crystal, space group, functional, remark, formation energy per atom [eV atom⁻¹]
Nb₃V₃AlSn, #146, r2SCAN meta-GGA, -, -0.14
TaNb₃C₂Se₄, #8, MACE-MPA-0 (machine-learned potential), doubtful: it includes the strain energy of another functional's geometry, -0.78
Al4GeHfO10, Amm2, SevenNet-0+D3(BJ) (machine-learned potential), -, -2.91
Ca₂AuSb, #123, DFT-LDA, -, -0.90
Ba₃ZnCdSb₄, #8, PET-OMat-S (machine-learned potential), -, -0.75
ScAgIn₂, #225, SevenNet-l3i5 (machine-learned potential), -, -0.21
Ga₂GeTe, #122, optB88-vdW, doubtful: it includes the strain energy of another functional's geometry, -0.19
NbPdGe, #189, MACE-MPA-0 (machine-learned potential), -, -0.47